Calculated properties

With PBEsol, we obtain for tetragonal Pd$_6$NiAu (P4/mmm) (non-spin-polarized) a density of states within about 0.4 eV of the Fermi energy of 1.762 states/eV per atom and a ΔE relative to the ferromagnetic (FM) start of 79.11 meV per Ni atom.
With PBEsol+DMFT, we obtain for orthorhombic CoFe$_7$B$_4$ (Amm2) (at 9 GPa) a maximum PM-phase persistent d-shell moment of 1.048 μ_B, a highest instantaneous on-site magnetic moment of the d electrons of 1.970 μ_B and a quasiparticle mass renormalization of 2.008.
Calculations on Al3MoC4 (R-3m) (on the lattice of Ti3MoC4) with HSE03 yield a density of states within about 0.2 eV of the Fermi energy of 0.315 states/eV per atom.
Calculations on Sr3CaO4 (Cmmm) with HSE06 yield a calculated direct gap E$_g$,dir of 4.824 eV.
With optB88-vdW, we obtain for monoclinic C$_2$H$_8$N$_6$NiS$_2$ (P2$_1$/c) (at 4 GPa) (remark: doubtful) an electron band mass of 2.55 m0.
With vdW-DF3-opt1, we obtain for tetragonal CuIn$_5$ (P4/mmm) (biaxial ε$_∥$ = -1.5%, (100) plane) a density of states within about 0.2 eV of the Fermi energy of 0.433 states/eV per atom, a strain-induced change in total energy of 3.067 meV per atom and a mean biaxial stress (tension positive) of -0.963 GPa.
With r²SCAN+D3(BJ), we obtain for monoclinic Se$_2$S (P2$_1$) (biaxial ε$_∥$ = -2.4%, (001) plane) (remark: doubtful: it relaxed to a cell whose proportions differ from the given one's by over 8%) an electron band mass of 0.41 m0.
With r2SCAN, we obtain for Ir3Co4Ni (P4mm) (on the lattice of Ir3Co4Pt) a density of states within about 0.2 eV of the Fermi energy of 1.122 states/eV per atom, a spin polarization P close to the Fermi level of -47.93 % and a largest atomic spin magnetic moment of 2.158 μ_B.
Calculations on Bi2PS2 (C2/m) with MACE-MPA-0 (machine-learned potential) yield a bulk modulus B of 22 GPa.
Calculations on tetragonal BaSrPt (P4/nmm) with HSE06 yield a density of states within about 0.2 eV of the Fermi energy of 0.439 states/eV per atom.
Calculations on Mo4Co2NiAg (Pmm2) with PBEsol yield an E$_f$ of 0.17 eV atom⁻¹.
Calculations on hexagonal Zr$_6$NiIn$_2$ (P$\bar{6}$2m) with SevenNet-l3i5 (machine-learned potential) yield a lowest ω$_{opt}$(Γ) (< 0 if imaginary) of 58.12 cm⁻¹.